Crystal; Symmetry; Case; Method; Remark; Result
triclinic Ni3B; P1; point defect Cu_Ni (next to 3 B and 10 Ni), 1 in 24; LDA; -; average DOS within approximately ±0.4 eV of the Fermi level 0.823 states/eV per atom
triclinic In2Ga2P3As; P1; neutral point defect v_Ga (site 4 of 4), 32-atom cell; r2SCAN; -; computed gap between the highest occupied and lowest unoccupied levels 0.000 eV
Cd2Zn3S4Se; I-4m2; (100) surface, 5.9 Å film; AM05; doubtful: it includes the strain energy of another functional's geometry; surface energy σ 0.50 J/m^2
cubic ZrIrPdAl; F-43m; -; r2SCAN; -; E_f -0.93 eV/atom
hexagonal Pt3In2; P63/mmc; point defect Fe_In (site 3 of 3), 1 in 16; r2SCAN+rVV10; -; "average DOS within approximately ±0.4 eV of the Fermi level 0.250 states/eV per atom; spin polarization near the Fermi level -10.41 %; total magnetic moment per cell 4.353 μB; largest on-site spin moment 3.678 μB"
tetragonal SrPtAs; I41md; (100)-oriented surface, 12.8 Å film; PBEsol; -; WF 3.32 eV
Mg2SiO4; Fd-3m; Lu substituting for Mg, 1 in 8; HSE06; -; "cell length a 8.211 Å; average distance from the impurity site to the 6 nearest atoms 2.215 Å; volume change per atom 5.733 %"
orthorhombic Fe2Pt3Ni3; Pmmm; neutral point defect v_Ni (site 3 of 3), 32-atom cell, from the pure elements; PBEsol; -; defect formation enthalpy ΔHf 1.56 eV
monoclinic YRhPt; C2/m; -; r2SCAN; -; "cell length a 9.273 Å; lattice constant b 5.359 Å; lattice parameter c 5.341 Å"
δ-PtBi2; -; (001)-oriented surface, 10.4 Å film; r2SCAN+SOC; doubtful; average DOS within approximately ±0.2 eV of the Fermi level 0.528 states/eV per atom
perite PbBiO2Cl; -; (110)-oriented surface, 15.3 Å film; r2SCAN; -; EA 2.86 eV
tetragonal CaAg2Zn2; I4/mmm; (100)-oriented surface, 6.3 Å film; r2SCAN; -; WF 3.76 eV
Ga7AlP4As4; R3m; Cd substituting for Ga (site 2 of 7), 14.3% Cd; r2SCAN; doubtful: the k-mesh, or the interpolation on it, may be too coarse; "total magnetic moment per cell 0.353 μB; largest on-site spin moment 0.181 μB"
ScAlNb2O8; Cm; neutral O vacancy (site 3 of 8), 36-atom cell; r2SCAN; -; largest displacement of a host atom 0.246 Å
KAuO2; Cmcm; (100) surface, 6.5 Å film; r2SCAN+D4; -; surface energy σ 0.32 J/m^2
tetragonal HgGeSb2; I-42d; -; LDA; doubtful: it includes the strain energy of another functional's geometry; E_f 0.09 eV/atom